r2SCAN ΔSCF run on HfZrO4 (Pc), F on O's site next to a vacancy of Hf, polar orthorhombic phase, Hf and Zr in alternate (001) planes, charge -3, on the O site with 2 Hf at 2.04 to 2.13 Å and 1 Zr at 2.17 Å, atom: O with 2 Zr at 2.04 to 2.16 Å and 1 Hf at 2.06 Å, 2.4 Å from the defect (remark: such values missed their lab check) finished: O 1s XPS chemical shift vs. the equivalent site in the defect-free crystal = -1.16 eV, O 1s XPS chemical shift vs. the mean of all oxygen sites in the defect-free crystal = -0.94 eV, O 1s BE shift due to initial-state effects, relative to the same lattice site in the pristine bulk = -1.12 eV, final-state relaxation contribution to the O 1s BE shift from the perfect-lattice value at the same site = -0.04 eV
HSE06 ΔSCF on r2SCAN geometries run on amorphous multicomponent oxide with In, Ga and Zn cations in a mole ratio of 2:2:1, O atom (neighbours Ga at 1.89 Å (which has 5 O), Zn at 2.01 Å (5 O), In at 2.07 Å (6 O), In at 2.15 Å (6 O)), defect-free, quenched sample 5 (remark: not checked against measurements; a learned potential made the glass) finished: oxygen 1s core-level binding energy minus its mean value in the film without defects = 0.39 eV
r2SCAN ΔSCF run on MIM structure with a monoclinic HfO₂(010) dielectric, TiN(001) electrodes and 7.5 × 10¹⁴ cm⁻² of excess O, O atom (bonded to 2 Ti at 1.73 to 2.19 Å and 1 Hf at 2.10 Å; 3.0 Å from the defect's centre; 2.1 Å into the monoclinic HfO2(010) from the electrode's outer plane) at Al on Hf's site (3.4 Å into the monoclinic HfO2(010) from the electrode's outer plane) in a stack (remark: atoms' shifts narrowly missed their lab check; one small model of the interface; the shift's zero is unsure by a few tenths of an eV) finished: BE(O 1s) − mean BE(O 1s in defect-free monoclinic HfO₂(010), 3–5.5 Å from the metal) = -0.85 eV
PBEsol ΔSCF on r2SCAN geometries run on indium gallium zinc oxide (P2/m), Mg(Zn)-v(Ga) complex, Ga and Zn ordered in rows, charge -3, atom: O with 1 Ga at 1.86 Å, 1 Mg at 1.96 Å, 1 Zn at 1.96 Å and 1 In at 2.42 Å, 2.0 Å from the defect (remark: such values missed their lab check) finished: O 1s XPS chemical shift vs. the equivalent site in the defect-free crystal = -1.63 eV, O 1s XPS chemical shift vs. the mean of all oxygen sites in the defect-free crystal = -1.53 eV
r2SCAN ΔSCF on HSE06 geometries run on a-SiO₂-coated a-InGaZnO₄ (model structure 2), O atom (bonded to 2 Si at 1.62 to 1.64 Å with an angle of 136°; 2.9 Å from the defect's centre; 6.3 Å into the amorphous SiO2 from the interface) at an O vacancy with added NH (charge 0; 6.3 Å into the amorphous SiO2 from the interface) in a stack (remark: atoms' shifts narrowly missed their lab check; one small model of the interface) finished: O 1s core-level shift (CLS) referenced to the same atom in the defect-free cell = -0.21 eV
PBEsol ΔSCF on r2SCAN+rVV10 geometries run on clean Ge(100)-p(2×2) with buckled dimers, O atom (in ClMoO2; bonded to Mo) of the adsorbed product of the step MoO2Cl2 → MoO2Cl* + Cl*, coverage 0.78 per nm² (remark: not checked against measurements; the product may have lower forms; less sure, as electrons probably drifted into a level that the hole pulls down) finished: O 1s BE shift (reference: O attached to Mo in MoO₂Cl₂ vapor) = -2.95 eV
HSE06 ΔSCF on r2SCAN geometries run on α-tin(II) oxide (P4/nmm), v(Sn)-Hᵢ complex, charge -1, atom: O with 3 Sn at 2.10 to 2.13 Å, 2.5 Å from the defect (remark: such values missed their lab check) finished: O 1s core-electron binding energy shift (ΔCEBE) relative to the pristine lattice = -0.59 eV
HSE06 ΔSCF on r2SCAN geometries run on cubic diindium trioxide, F(O)-Ga(In) complex, charge +1, on the In site with 6 O at 2.13 to 2.23 Å, atom: O with 1 Ga at 2.00 Å and 3 In at 2.22 to 2.30 Å, 2.0 Å from the defect (remark: such values missed their lab check) finished: O 1s core-electron binding energy shift (ΔCEBE) relative to the pristine lattice = 0.57 eV
LAK ΔSCF on r2SCAN geometries run on amorphous multicomponent oxide with In, Ga and Zn cations in a mole ratio of 4:2:3, O atom (neighbours Ga at 1.85 Å (which has 4 O), Zn at 1.91 Å (4 O), In at 2.14 Å (5 O)), defect-free, quenched sample 3 (remark: not checked against measurements; a learned potential made the glass) finished: oxygen 1s core-level binding energy minus its mean value in the film without defects = -0.28 eV
HSE06 ΔSCF on r2SCAN geometries run on amorphous Ga-Zn-O with Ga:Zn = 2:1, O atom (neighbours Ga at 1.81 Å (which has 4 O), Ga at 1.85 Å (4 O), Ga at 2.17 Å (4 O); 2.59 Å from the defect) at an O vacancy holding one H (charge -1; as H on metal; the missing O was bonded to 3 Ga; nearest metals Ga at 1.4 Å, Ga at 1.6 Å, Ga at 2.2 Å, Ga at 3.4 Å and Zn at 3.4 Å) (remark: not checked against measurements; a learned potential made the glass; metals trap two of the electrons, and in HSE06 such forms are almost never as stable as charge +1; without the cell's charged background, about 0.2 eV higher per unit of positive charge) finished: oxygen 1s core-level binding energy minus its mean value in the film without defects = -0.18 eV
r2SCAN ΔSCF run on amorphous multicomponent oxide with In, Ga and Zn cations in a mole ratio of 1:3:2, O atom (neighbours Zn at 1.91 Å (which has 4 O), Zn at 1.93 Å (4 O), Zn at 2.01 Å (4 O), Ga at 2.23 Å (5 O)), defect-free, quenched sample 5 (remark: not checked against measurements; a learned potential made the glass) finished: oxygen 1s core-level binding energy minus its mean value in the film without defects = -0.50 eV
r2SCAN ΔSCF on HSE06 geometries run on all-amorphous HfO₂-on-InGaZn₄O₇ stack, O atom (bonded to 3 Zn at 1.90 to 2.03 Å and 1 Hf at 2.42 Å; 2.6 Å from the defect's centre; 1.2 Å into the amorphous InGaZn4O7 from the interface) at an O vacancy with added NH (charge 0; 1.2 Å into the amorphous InGaZn4O7 from the interface) in a stack (remark: atoms' shifts narrowly missed their lab check; one small model of the interface) finished: O 1s core-level shift (CLS) referenced to the same atom in the defect-free cell = -0.05 eV
r2SCAN ΔSCF on r2SCAN+rVV10 geometries run on SiO₂(101) (α-cristobalite, single SiOH: 4.9 nm⁻²), O atom (in C9H24HfN3O3; bonded to O and C; accepting 2 H bonds from O) of the adsorbed product of the step O-Hf(NEtMe)3* + O3 → O-Hf(NEtMe)2(NMeCHMe-OOOH)* (earlier: Hf(NEtMe)4 binds at O-H and loses NEtMe as HNEtMe), coverage 0.61 per nm² (remark: not checked against measurements; the product may have lower forms; less sure, as electrons probably drifted into a level that the hole pulls down) finished: O 1s binding energy shift relative to O bonded to O in gas-phase O₃ = -3.56 eV, final-state part of ΔBE(O 1s) vs. O bonded to O in O₃(g) = -2.62 eV
HSE06 ΔSCF on r2SCAN+rVV10 geometries run on Si(100)-(2×1), with one Cl on each dimer atom, O atom (in O2S; bonded to S) of reacted SO2 (inserted into a surface Si-Si bond), coverage 0.85 per nm² (remark: not checked against measurements; other products may be lower) finished: O 1s BE shift (reference: O attached to S in SO₂ vapor) = -3.54 eV
r2SCAN ΔSCF on HSE06 geometries run on all-amorphous Hf₀.₅Zr₀.₅O₂-on-SiO₂ stack, O atom (bonded to 1 Si at 1.65 Å, 1 Zr at 2.25 Å and 1 Hf at 2.35 Å; 0.9 Å into the amorphous Hf0.5Zr0.5O2 from the interface) in a stack (remark: atoms' shifts narrowly missed their lab check; one small model of the interface) finished: O 1s BE shift (reference: mean peak position inside the amorphous Hf₀.₅Zr₀.₅O₂ film) = 0.92 eV
HSE06 ΔSCF on r2SCAN geometries run on amorphous Ga-Zn oxide (Ga:Zn = 1:2), O atom (neighbours Ga at 1.81 Å (which has 4 O), Zn at 1.91 Å (4 O), Zn at 1.93 Å (4 O); 2.6 Å from the defect) at interstitial H (charge -1; as H on metal; nearest metals Zn at 1.6 Å, Zn at 1.8 Å, Zn at 2.8 Å, Zn at 3.2 Å and Ga at 3.3 Å) (remark: not checked against measurements; a learned potential made the glass; usually not the lowest form at this charge; includes a lasting rearrangement of the glass; without the cell's charged background, about 0.2 eV higher per unit of positive charge) finished: oxygen 1s core-level binding energy minus its mean value in the film without defects = 0.12 eV
HSE06 ΔSCF run on SiO2 on the polar faces of 4H-SiC, O atom (bonded to 2 Si at 1.61 Å with an angle of 160°; 3.1 Å from the defect's centre; 4.1 Å into the amorphous SiO2 from the interface at the Si face (0001) of 4H-SiC) at a C dangling bond (backed by three Si, a C adatom over a second-layer C) with added F (charge 0; 1.1 Å into the amorphous SiO2 from the interface at the Si face (0001) of 4H-SiC) in a stack (remark: atoms' shifts narrowly missed their lab check; one small model of the interface) finished: O 1s binding energy shift relative to the average inside the defect-free amorphous SiO₂ = -0.38 eV
HSE06 ΔSCF on r2SCAN geometries run on amorphous multicomponent oxide with In, Ga and Zn cations in a mole ratio of 2:1:2, O atom (neighbours Zn at 1.95 Å (which has 4 O), Zn at 1.97 Å (5 O), Zn at 1.98 Å (3 O), In at 2.21 Å (4 O); 2.68 Å from the defect) at interstitial H (charge -1; as H on metal; nearest metals Zn at 1.6 Å, In at 2.0 Å, Zn at 2.8 Å, Zn at 3.5 Å and Zn at 3.6 Å) (remark: not checked against measurements; a learned potential made the glass; usually not the lowest form at this charge; without the cell's charged background, about 0.2 eV higher per unit of positive charge) finished: oxygen 1s core-level binding energy minus its mean value in the film without defects = -0.78 eV
PBEsol ΔSCF on HSE06 geometries run on amorphous Al2O3 on β-Ga2O3(-201), O atom (bonded to 4 Al at 1.92 to 1.98 Å; 3.5 Å into the amorphous Al2O3 from the interface) in a stack (remark: atoms' shifts narrowly missed their lab check; one small model of the interface; the glass has partly ordered; includes this model's interface dipole) finished: O 1s photoemission peak shift on the binding-energy scale, measured from the mean position inside the β-Ga₂O₃ = -0.42 eV, initial-state part of the O 1s shift (relative to the mean line inside the β-Ga2O3) = -1.25 eV, final-state (screening) part of the O 1s shift (relative to the mean line inside the β-Ga2O3) = 0.83 eV
PBEsol ΔSCF on r2SCAN geometries run on hafnium(IV) silicate (I4₁/amd), v(Hf)-v(O) complex, charge -2, atom: O with 2 Si at 1.65 to 1.76 Å and 1 Hf at 2.31 Å, 4.2 Å from the defect (remark: such values missed their lab check) finished: O 1s core-electron binding energy shift (ΔCEBE) relative to the pristine lattice = 0.86 eV
HSE06 ΔSCF on r2SCAN geometries run on β-gallium sesquioxide (C2/m), W(Ga) center, charge +3, on the Ga site with 6 O at 1.94 to 2.07 Å, atom: O with 1 W at 1.94 Å and 3 Ga at 1.95 to 2.26 Å, 1.9 Å from the defect (remark: such values missed their lab check) finished: O 1s XPS chemical shift vs. the equivalent site in the defect-free crystal = 1.65 eV, O 1s XPS chemical shift vs. the mean of all oxygen sites in the defect-free crystal = 1.75 eV
HSE06 ΔSCF run on model 2 of the SiO₂/Si(001) interface, O atom (bonded to 2 Si at 1.61 to 1.64 Å with an angle of 148°; 2.6 Å from the defect's centre; 0.4 Å into the amorphous SiO2 from the interface) at interstitial H (charge +1; 0.2 Å into the Si from the interface) in a stack (remark: atoms' shifts narrowly missed their lab check; one small model of the interface; includes a wider rearrangement of the stack; atoms move off their sites) finished: O 1s binding energy shift relative to the average inside the defect-free amorphous SiO₂ = -0.25 eV
r2SCAN ΔSCF run on amorphous multicomponent oxide with In, Ga and Zn cations in a mole ratio of 4:1:1, O atom (neighbours In at 2.06 Å (which has 6 O), In at 2.07 Å (5 O), In at 2.18 Å (6 O)), defect-free, quenched sample 1 (remark: not checked against measurements; a learned potential made the glass) finished: oxygen 1s core-level binding energy minus its mean value in the film without defects = -0.15 eV
HSE06 ΔSCF on r2SCAN geometries run on amorphous multicomponent oxide with In, Ga and Zn cations in a mole ratio of 1:3:6, O atom (neighbours Ga at 1.84 Å (which has 4 O), Ga at 1.88 Å (4 O), Zn at 1.98 Å (4 O); 3.63 Å from the defect) at an O vacancy (charge 0; the missing O was bonded to 2 Ga and 1 Zn; nearest metals Ga at 1.3 Å, Ga at 1.3 Å, Zn at 3.0 Å, Zn at 3.0 Å and Zn at 3.5 Å) (remark: not checked against measurements; a learned potential made the glass; includes a lasting rearrangement of the glass) finished: oxygen 1s core-level binding energy minus its mean value in the film without defects = 0.00 eV
HSE06 ΔSCF on r2SCAN geometries run on baddeleyite-type hafnium(IV) oxide, La(Hf)-v(O) complex, charge +1, on the O site with 3 Hf at 2.04 to 2.14 Å, atom: O with 2 Hf at 1.99 to 2.09 Å and 1 La at 2.21 Å, 2.2 Å from the defect (remark: such values missed their lab check) finished: O 1s XPS chemical shift vs. the equivalent site in the defect-free crystal = -0.20 eV, O 1s XPS chemical shift vs. the mean of all oxygen sites in the defect-free crystal = -0.45 eV
r2SCAN ΔSCF on HSE06 geometries run on Si(001)-supported HfO₂/SiO₂ containing La dopants, O atom (bonded to 2 Si at 1.62 to 1.73 Å with an angle of 153°; 1.7 Å from the defect's centre; at the Si/SiO2 interface at the channel's upper face) at a Si dangling bond (backed by two Si and one O) (charge -1; 0.2 Å into the Si from the Si/SiO2 interface at the channel's upper face) in a stack (remark: atoms' shifts narrowly missed their lab check; one small model of the interface) finished: O 1s core-level shift (CLS) referenced to the same atom in the defect-free cell = -1.04 eV
r2SCAN ΔSCF on r2SCAN+rVV10 geometries run on Si₀.₅Ge₀.₅(100)(2×1) surface with one hydrogen atom bonded to each end of every dimer, O atom (in O2; bonded to O, and to Si of the surface; one of 2 alike) of reacted O2 (inserted into a surface Si-Si bond), coverage 0.82 per nm² (remark: not checked against measurements; one random arrangement of the alloy; other products may be lower; less sure, as electrons probably drifted into a level that the hole pulls down) finished: ΔE_B(O 1s) relative to O bound to 2 H in H₂O(g) = -3.59 eV, final-state term of ΔBE(O 1s) vs. gas-phase H₂O (reference O bonded to 2 H) = -5.09 eV
HSE06 ΔSCF on r2SCAN geometries run on m-zirconium(IV) oxide, Ge(Zr)-v(O) complex, charge +2, on the O site with 3 Zr at 2.05 to 2.16 Å, atom: O with 1 Ge at 1.85 Å and 3 Zr at 2.19 to 2.71 Å, 1.8 Å from the defect (remark: such values missed their lab check) finished: O 1s XPS chemical shift vs. the equivalent site in the defect-free crystal = 1.02 eV, O 1s XPS chemical shift vs. the mean of all oxygen sites in the defect-free crystal = 1.27 eV
RPBE ΔSCF on r2SCAN+rVV10 geometries run on bare RuAl (110) substrate, O atom (in CO; bonded to C) of reacted Cr(CO)6 (split into C5CrO5 (on Al and Ru) and CO (on Al and Ru)), coverage 1.00 per nm² (remark: not checked against measurements; other products may be lower) finished: O 1s core-level shift (CLS) from O bound to C in gas-phase Cr(CO)₆ after conversion to the vacuum scale by adding the adsorbate-free surface's work function = -4.36 eV
LAK ΔSCF on r2SCAN geometries run on amorphous Ga-Zn-O with Ga:Zn = 1:1, O atom (of those within 4 Å) whose 1s level changes most at an O vacancy (charge 0) (remark: not checked against measurements; a learned potential made the glass) finished: ΔE_B(O 1s) relative to the O average in the defect-free film (mean of 8 sites) = -0.12 eV, shift in O 1s core-electron binding energy (ΔCEBE) from the O average of the film without defects, minimum of 8 sites = -1.14 eV, ΔBE(O 1s) relative to the O mean in the defect-free film (max of 8 sites) = 0.72 eV, 1σ spread of the O 1s core-level binding-energy shift over 8 sites = 0.63 eV
HSE06 ΔSCF run on Al2O3 on GaN(0001), O atom (bonded to 3 Al at 1.75 to 2.05 Å; 2.9 Å from the defect's centre; 5.1 Å into the amorphous Al2O3 from the interface at the Ga face (0001) of GaN) at an O vacancy (charge 0; 3.6 Å into the amorphous Al2O3 from the interface at the Ga face (0001) of GaN) in a stack (remark: atoms' shifts narrowly missed their lab check; one small model of the interface; the glass has partly ordered) finished: O 1s core-level shift (CLS) referenced to the same atom in the defect-free cell = -0.37 eV
RPBE ΔSCF on r2SCAN+rVV10 geometries run on bare W(110) surface, O atom (in ClMoO2; bonded to Mo, and to W of the surface; one of 2 alike) of reacted MoO2Cl2 (split into ClMoO2 (on W) and Cl (on W)), coverage 0.88 per nm² (remark: not checked against measurements; other products may be lower) finished: O 1s core-level shift (CLS) from O bound to Mo in gas-phase MoO₂Cl₂ after conversion to the vacuum scale by adding the adsorbate-free surface's work function = -3.53 eV